First-principles data

DFT-HSE06 run on CuFeBr2I2 (space group P1), +1% biaxial strain in the (010) plane finished: longest distance from Br to its first shell of neighbours = 2.500 Å, strain normal to the (010) plane = -0.475 %